Within PBEsol, BaCaAg2Te2F2 [P4mm] is found to have a hole effective mass (harmonic mean over directions) of 0.415 m₀, a VRH shear modulus G of 20.75 GPa, a modulus of elasticity (Hill average) of 55.15 GPa, an elastic tensor component C$_{11}$ of 92.95 GPa and an elastic tensor component C$_{12}$ of 34.98 GPa.

Within vdW-DF-cx, MgZn3Se2Te2 [P3m1] is found to have a hole effective mass (harmonic mean over directions) of 0.324 m₀, a VRH shear modulus G of 16.19 GPa, a modulus of elasticity (Hill average) of 43.55 GPa, an elastic tensor component C$_{11}$ of 69.19 GPa and an elastic tensor component C$_{12}$ of 34.55 GPa.

Within vdW-DF3-opt2, BiSbSe$_{2}$Te [Cm] is found to have a hole effective mass (harmonic mean over directions) of 0.174 m₀.

Cl$_{6}$IrLiTl$_{2}$ [I4/m] was studied in r²SCAN (remark: doubtful), where its hole effective mass (harmonic mean over directions) equals 2.217 m₀.

AlN$_{3}$Sc$_{2}$ [C2/m] was studied in r²SCAN, where its hole effective mass (harmonic mean over directions) equals 0.429 m₀.

Within r²SCAN, Ba$_{2}$CaF$_{6}$ [Immm] (remark: doubtful) is found to have a hole effective mass (harmonic mean over directions) of 4.539 m₀.

Within r²SCAN+D3(BJ), AsIn$_{4}$P$_{3}$ [P3m1] is found to have a hole effective mass (harmonic mean over directions) of 0.160 m₀.

LiCa2PO [P4/mmm] was studied in r²SCAN, where its hole effective mass (harmonic mean over directions) equals 0.235 m₀.

Al$_{2}$GaInO$_{6}$ [R-3] was studied in r²SCAN+D3(BJ) (remark: doubtful), where its hole effective mass (harmonic mean over directions) equals 1.902 m₀.

Within PBEsol, Ag$_{2}$Br$_{6}$InSc [R3] is found to have a hole effective mass (harmonic mean over directions) of 1.094 m₀, a VRH shear modulus G of 6.44 GPa, a modulus of elasticity (Hill average) of 18.01 GPa, an elastic tensor component C$_{11}$ of 38.05 GPa and an elastic tensor component C$_{12}$ of 24.89 GPa.

Within r²SCAN, Cd$_{4}$HgS$_{3}$Se$_{2}$ [Imm2] is found to have a hole effective mass (harmonic mean over directions) of 0.254 m₀.

CaLi$_{2}$Na$_{2}$P$_{2}$ [R-3m] was studied in vdW-DF-cx, where its hole effective mass (harmonic mean over directions) equals 0.406 m₀.

Within r²SCAN, Ba$_{5}$Se$_{4}$Te [Immm] is found to have a hole effective mass (harmonic mean over directions) of 0.559 m₀.

Within BEEF-vdW, BaK$_{2}$Mo$_{2}$O$_{8}$ [R-3m] (remark: doubtful) is found to have a hole effective mass (harmonic mean over directions) of 4.489 m₀.

Within r²SCAN, TaNb3N4O4 [Cm] (remark: doubtful) is found to have a hole effective mass (harmonic mean over directions) of 1.873 m₀.

MgSe$_{2}$Zn [Pmc2$_{1}$] was studied in r²SCAN, where its hole effective mass (harmonic mean over directions) equals 0.457 m₀.

As$_{6}$BiPRu$_{4}$ [Cm] was studied in r²SCAN (remark: doubtful), where its hole effective mass (harmonic mean over directions) equals 0.289 m₀.

Within PBEsol, CaLaO$_{6}$TaZn [Cm] (remark: doubtful) is found to have a hole effective mass (harmonic mean over directions) of 0.707 m₀.

Ag$_{3}$CuS$_{2}$ [R-3m] was studied in PBEsol, where its hole effective mass (harmonic mean over directions) equals 0.432 m₀, its elastic tensor component C$_{11}$ equals 71.58 GPa, its elastic tensor component C$_{12}$ equals 72.00 GPa, its elastic tensor component C$_{13}$ equals 47.00 GPa and its elastic tensor component C$_{33}$ equals 51.67 GPa.

InK$_{3}$Nb$_{2}$O$_{8}$ [P-3m1] was studied in r²SCAN, where its hole effective mass (harmonic mean over directions) equals 2.463 m₀.

Cs$_{3}$O$_{4}$Re [I-42m] was studied in r²SCAN+D3(BJ), where its hole effective mass (harmonic mean over directions) equals 2.913 m₀.

Within optB88-vdW, Be$_{2}$NaP$_{2}$Rb [P4mm] (remark: doubtful) is found to have a hole effective mass (harmonic mean over directions) of 0.459 m₀.

Bi$_{2}$CaO$_{6}$Sn [R3] was studied in HSE12 (remark: doubtful), where its hole effective mass (harmonic mean over directions) equals 5.591 m₀.

Within HISS, AuCNS [Pnnm] (remark: doubtful) is found to have a hole effective mass (harmonic mean over directions) of 0.626 m₀.